First-principles data

TiCu4ZnIn2 in P4/mmm / r2SCAN / mean Bader charge (Ti) 1.28 e / mean Bader charge (Cu) -0.41 e / mean Bader charge (Zn) 0.19 e / mean Bader charge (In) 0.08 e
tetragonal Al$_2$FeMgRh$_4$ in P4/mmm / r2SCAN / mean Bader charge (Mg) 1.61 e / mean Bader charge (Fe) 0.73 e / mean Bader charge (Rh) -1.55 e / mean Bader charge (Al) 1.92 e
hexagonal Ag$_3$Pd$_2$Sr in P6/mmm / r2SCAN / mean Bader charge (Sr) 1.43 e / mean Bader charge (Pd) -0.47 e / mean Bader charge (Ag) -0.16 e
monoclinic C$_{10}$H$_{16}$Br$_6$In$_2$P$_2$ in Pm / r2SCAN+rVV10 / mean Bader charge (In) 1.35 e / mean Bader charge (C) -0.42 e / mean Bader charge (P) 1.77 e / mean Bader charge (H) 0.08 e / mean Bader charge (Br) -0.56 e
trigonal CdCl$_6$LaNa in P$\bar{3}$1c / r2SCAN+rVV10 / mean Bader charge (Na) 0.89 e / mean Bader charge (La) 2.14 e / mean Bader charge (Cd) 1.23 e / mean Bader charge (Cl) -0.71 e
rhombohedral Ir$_8$Y$_3$Zr in R3m / r2SCAN / mean Bader charge (Y) 1.73 e / mean Bader charge (Zr) 1.74 e / mean Bader charge (Ir) -0.87 e
trigonal Ta$_3$TiV$_8$ in P3m1 / r2SCAN / mean Bader charge (Ti) 1.22 e / mean Bader charge (Ta) 0.10 e / mean Bader charge (V) -0.19 e
cubic PdSc in Pm$\bar{3}$m / r2SCAN / mean Bader charge (Sc) 1.60 e / mean Bader charge (Pd) -1.60 e
hexagonal InPtYb in P$\bar{6}$2m / r2SCAN / mean Bader charge (Yb) 1.44 e / mean Bader charge (Pt) -1.65 e / mean Bader charge (In) 0.21 e
trigonal Ca$_7$F$_3$KO$_{12}$Si$_3$ in P31c / r2SCAN / mean Bader charge (K) 0.84 e / mean Bader charge (Ca) 1.63 e / mean Bader charge (Si) 3.29 e / mean Bader charge (O) -1.63 e / mean Bader charge (F) -0.85 e
Y2AuSi2 in P4/mbm / r2SCAN / mean Bader charge (Y) 1.61 e / mean Bader charge (Au) -1.27 e / mean Bader charge (Si) -0.97 e
tetragonal IrSc$_2$Zn in P4/mmm / r2SCAN / mean Bader charge (Sc) 1.56 e / mean Bader charge (Ir) -1.96 e / mean Bader charge (Zn) -1.16 e
tetragonal AlCo$_2$W in P4/mmm / r2SCAN / mean Bader charge (Co) -1.17 e / mean Bader charge (W) 0.44 e / mean Bader charge (Al) 1.90 e
monoclinic Ga$_6$InZn$_2$ in C2/m / r2SCAN / mean Bader charge (Zn) 0.00 e / mean Bader charge (In) 0.32 e / mean Bader charge (Ga) -0.05 e
triclinic C$_{30}$H$_{14}$F$_{10}$ in P$\bar{1}$ / r2SCAN+rVV10 / mean Bader charge (C) 0.20 e / mean Bader charge (H) 0.06 e / mean Bader charge (F) -0.67 e
tetragonal Ge$_2$InNbO$_8$ in I$\bar{4}$m2 / r2SCAN / mean Bader charge (In) 2.10 e / mean Bader charge (Ge) 2.47 e / mean Bader charge (Nb) 2.94 e / mean Bader charge (O) -1.25 e